DFT results

orthorhombic TbPtAl (Pnma) | r2SCAN | lightness (L*): 77 | CIELAB a* (+ red, − green): 5 | colour coordinate b*: 1 | CIELAB chroma C*: 5
monoclinic PdPt2In2 (C2/c) | r2SCAN | lightness (L*): 79 | CIELAB a* (+ red, − green): 2 | colour coordinate b*: 11 | CIELAB chroma C*: 11
tetragonal Ba5ZnIn4 (P4/mmm) | r2SCAN | lightness (L*): 85 | CIELAB a* (+ red, − green): -2 | colour coordinate b*: 2 | CIELAB chroma C*: 3
tetragonal TiGaAl (I41/amd) | r2SCAN | lightness (L*): 78 | CIELAB a* (+ red, − green): -2 | colour coordinate b*: 7 | CIELAB chroma C*: 8
Nb3Te4 (P63/m) | r2SCAN+rVV10 | lightness (L*): 71 | CIELAB a* (+ red, − green): 5 | colour coordinate b*: 4 | CIELAB chroma C*: 6
hexagonal ordered BaMg1.5Cd0.5 (P63/mmc) | r2SCAN | lightness (L*): 82 | CIELAB a* (+ red, − green): 4 | colour coordinate b*: 2 | CIELAB chroma C*: 4
tetragonal La3TaPd12 (P4/mmm) | r2SCAN | lightness (L*): 77 | CIELAB a* (+ red, − green): 0.00 | colour coordinate b*: 1 | CIELAB chroma C*: 1
tetragonal Sc2MgPd2 (P4/mbm) | r2SCAN | lightness (L*): 78 | CIELAB a* (+ red, − green): 1 | colour coordinate b*: 8 | CIELAB chroma C*: 8
orthorhombic Sc3NiC4 (Immm) | r2SCAN | lightness (L*): 71 | CIELAB a* (+ red, − green): 2 | colour coordinate b*: 7 | CIELAB chroma C*: 7
Pd4AgZn5 (P4/mmm) | r2SCAN | lightness (L*): 82 | CIELAB a* (+ red, − green): 3 | colour coordinate b*: 14 | CIELAB chroma C*: 14
tetragonal BaRh2GaGe (I4mm) | r2SCAN | lightness (L*): 73 | CIELAB a* (+ red, − green): 2 | colour coordinate b*: -2 | CIELAB chroma C*: 3
orthorhombic HfNiPd (Amm2) | r2SCAN | lightness (L*): 76 | CIELAB a* (+ red, − green): 1 | colour coordinate b*: 3 | CIELAB chroma C*: 3
rhombohedral Sc3Ni7Cu2 (R-3m) | r2SCAN | lightness (L*): 83 | CIELAB a* (+ red, − green): 2 | colour coordinate b*: 5 | CIELAB chroma C*: 5
MnFe8 (I4/mmm) | r2SCAN | lightness (L*): 81 | CIELAB a* (+ red, − green): -1 | colour coordinate b*: 5 | CIELAB chroma C*: 5
ThPtGa (P-62m) | r2SCAN | lightness (L*): 79 | CIELAB a* (+ red, − green): 1 | colour coordinate b*: 4 | CIELAB chroma C*: 4
tetragonal La2Ir4CuGa3 (P-4m2) | r2SCAN | lightness (L*): 80 | CIELAB a* (+ red, − green): -1 | colour coordinate b*: 1 | CIELAB chroma C*: 2
tetragonal SbTe3 (P4/mmm) | r2SCAN+rVV10 | lightness (L*): 98 | CIELAB a* (+ red, − green): 0.00 | colour coordinate b*: 1 | CIELAB chroma C*: 1
orthorhombic Rh2GeAs (Pmc21) | r2SCAN | lightness (L*): 77 | CIELAB a* (+ red, − green): -2 | colour coordinate b*: 4 | CIELAB chroma C*: 4
tetragonal ScZrIn6 (P4/mmm) | r2SCAN | lightness (L*): 84 | CIELAB a* (+ red, − green): -2 | colour coordinate b*: 6 | CIELAB chroma C*: 6
Ta3NbGa2C2 (P3m1) | r2SCAN | lightness (L*): 74 | CIELAB a* (+ red, − green): 2 | colour coordinate b*: -2 | CIELAB chroma C*: 3
La2Ni4GeSi3 (P-4m2) | r2SCAN | lightness (L*): 73 | CIELAB a* (+ red, − green): -3 | colour coordinate b*: 5 | CIELAB chroma C*: 6
monoclinic BaPdSi (P21/c) | r2SCAN | lightness (L*): 72 | CIELAB a* (+ red, − green): 1 | colour coordinate b*: 3 | CIELAB chroma C*: 4
tetragonal YNi4As2 (P42/mnm) | r2SCAN | lightness (L*): 74 | CIELAB a* (+ red, − green): 3 | colour coordinate b*: 5 | CIELAB chroma C*: 6
Sn6TeSe3S2 (C2/m) | r2SCAN+rVV10 | lightness (L*): 78 | CIELAB a* (+ red, − green): -1 | colour coordinate b*: 0.00 | CIELAB chroma C*: 1
VNi15Si4 (P4/mmm) | r2SCAN | lightness (L*): 86 | CIELAB a* (+ red, − green): -2 | colour coordinate b*: 6 | CIELAB chroma C*: 6
TiCoZnAl (F-43m) | r2SCAN | lightness (L*): 77 | CIELAB a* (+ red, − green): 0.00 | colour coordinate b*: 3 | CIELAB chroma C*: 3
orthorhombic V3MoRu2 (Cmmm) | r2SCAN | lightness (L*): 83 | CIELAB a* (+ red, − green): 0.00 | colour coordinate b*: -1 | CIELAB chroma C*: 1
tetragonal WMnPt2 (P4/mmm) | r2SCAN | lightness (L*): 80 | CIELAB a* (+ red, − green): 2 | colour coordinate b*: 0.00 | CIELAB chroma C*: 2
Sb3Te (Pmm2) | r2SCAN+rVV10 | lightness (L*): 94 | CIELAB a* (+ red, − green): 0.00 | colour coordinate b*: 0.00 | CIELAB chroma C*: 1
tetragonal Sr2Cu3AuGe4 (P-4m2) | r2SCAN | lightness (L*): 79 | CIELAB a* (+ red, − green): 0.00 | colour coordinate b*: 28 | CIELAB chroma C*: 28
ScPdPtAg (Pmmm) | r2SCAN | lightness (L*): 83 | CIELAB a* (+ red, − green): 0.00 | colour coordinate b*: 0.00 | CIELAB chroma C*: 1
Ca2RhPd3Sb4 (P-4m2) | r2SCAN | lightness (L*): 74 | CIELAB a* (+ red, − green): 10 | colour coordinate b*: 14 | CIELAB chroma C*: 17